Calculated properties

Compound; Case; Theory; Remark; Result
reactant complex of the gas-phase protolysis Mo((CH3)3CN)2(N(CH3)2)2 + H2O2 → Mo((CH3)3CN)2(N(CH3)2)(OOH) + HN(CH3)2; spin singlet; r2SCAN-D4//ωB97X-D3(BJ); not checked against measurements; ΔH(298 K) relative to separated reactants -34.8 kJ mol⁻¹
the gas-phase dissociation Te(OH)(OtBu) → Te(OH) + OtBu; -; PBE0-D3(BJ)//ωB97X-D3(BJ); not checked against measurements; bond cleavage energy at 0 K 2.34 eV
Hf(CH3O)(CH3) adsorbed on Si-terminated HfSi(210) (axes b < c < a); -; optB88-vdW//rev-vdW-DF2; the same calculation in rev-vdW-DF2 missed its lab check; energy of formation from Hf(s), CH₄(g), H₂O(g) and H₂(g) -0.59 eV
atomic boron incorporated interstitially in tetragonal WSi₂ just below its Si-terminated (112) facet; B areal density 1.2 nm⁻², energetically preferred site between 2.15 and 4.3 Å deep; r2SCAN+rVV10 on rescaled rev-vdW-DF2 geometries; "the same calculation in rev-vdW-DF2 missed its lab check on pure metals; reference state: metastable, as a structure with a displaced host atom lies lower"; E_rel with respect to B_ads -0.36 eV
Ta(110) with 0.8 Br per nm² on its terrace; etch step *Ta + *Br → TaBr(g) (the Ta is an adatom, and takes Br from the terrace), 1.23 nm² cell; rev-vdW-DF2//r2SCAN+rVV10; "not checked against measurements; a higher saddle may lie on the way; its electronic state is in doubt; the product is barely a minimum"; energy barrier of the back reaction from the adsorbed products 0.01 eV
RuCl₂(CO)₃* + AlCl₃* -> RuCl(CO)₃* + AlCl₄* on Al/Ru-terminated RuAl (110); -; r2SCAN+rVV10//rev-vdW-DF2; "this method puts whole depositions too far uphill; the slab's lower magnetic state isn't used"; ΔrE for separately adsorbed species -0.19 eV
hydroxylated alpha-Al₂O₃(11̄02), 4.1 terminal OH nm⁻² and 4.1 bridging OH nm⁻²; ordered monolayer of the aminosilane C12H29NSi (O-H* + R-SiMe2(NMe2) → O-SiMe2R* + HNMe2, R = octyl), 2.05 molecules/nm², 1 per cell; optB88-vdW on rev-vdW-DF2 geometries; "this kind of calculation missed its lab check; such changes were mostly too negative"; work function shift ΔΦ on coating (vacuum-level step, excluding band bending) 0.20 eV
c-silicon; C interstitial neighboring Zn on a lattice site, spin-polarized, total moment 0 μB at charge state 0 and 1 μB at charge state -1, not the lowest-energy structure but a metastable one at charge state 0; r2SCAN meta-GGA; "the same atoms are lower as another defect; such values missed their lab check"; "relaxation energy in charge state 0, from the equilibrium geometry of charge state -1 0.06 eV; Huang–Rhys factor for lattice relaxation after the charge-state change -1 → 0, evaluated in charge state 0 1.9; ħΩ (charge 0, 0/-1 configuration coordinate) 29 meV; relaxation energy in charge state -1, from the equilibrium geometry of charge state 0 0.06 eV; Huang–Rhys factor for lattice relaxation after the charge-state change 0 → -1, evaluated in charge state -1 2.0; ħΩ (charge -1, 0/-1 configuration coordinate) 28 meV"